P42/nmc-phase HfO2 whose cation sites are 3.12% Sc and whose anion sites are 1.56% F, 0 GPa, Hf31ScO63F quasirandom supercell, single configuration by r²SCAN+rVV10 => theoretical density 10.390 g/cm³, effective frequency of the polar lattice vibrations 129 cm-1
an O vacancy holding one H in amorphous In-Ga-Zn oxide (In:Ga:Zn = 2:1:2), charge +1, with H bonded to Ga at 1.71 Å, In at 2.12 Å, and 2.56 Å from the nearest O by r²SCAN (remark: a learned potential made the glass; this method's wavenumbers just missed their lab check) => wavenumber of the stiffest harmonic H mode 1333 cm-1, Bader charge of the hydrogen atom -0.50 e
α-cristobalite SiO2(101) with 4.9 Q3 silanols (single Si-OH) per nm², reaction O-H* + Hf(OiPr)4 → O-Hf(OiPr)3* + iPrOH (first ligand exchange), cell cross-section 1.63 nm² parallel to the surface by r²SCAN+rVV10 => d(Hf-O) of the new bond, product 1.95 angstrom
Ni substituting for one Rh atom at a depth of 2.3 Å in Al/Rh-terminated RhAl(110) by RPBE on rescaled rev-vdW-DF2 geometries (remark: the same calculation in rev-vdW-DF2 missed its lab check on pure metals) => E_sub (Ni replacing Rh, vs. solid Rh and FM solid Ni) 0.90 eV, seg. energy (ref. like site at depth 4.3 Å, negative favors this site) -0.19 eV